Computed values

Task: estimate the r2SCAN meta-GGA result for rhombohedral In₅Al₂As₄Bi₃ (R3m).
Answer: mass per unit volume 5.982 g/cc, mean nearest-neighbour distance 2.659 Å, lattice parameter a 4.424 Å, lattice constant c 76.38 Å and ⟨dNN⟩ (Bi site, 4-fold coordination) 2.805 Å

Q: What does r2SCAN meta-GGA give for BaRh2Sn2 (I4/mmm)?
A: The mass per unit volume is 7.933 g/cc, the mean nearest-neighbour distance is 2.805 Å, the lattice parameter a is 4.485 Å, the lattice constant c is 12.09 Å and the ⟨dNN⟩ (Rh site, 4-fold coordination) is 2.608 Å.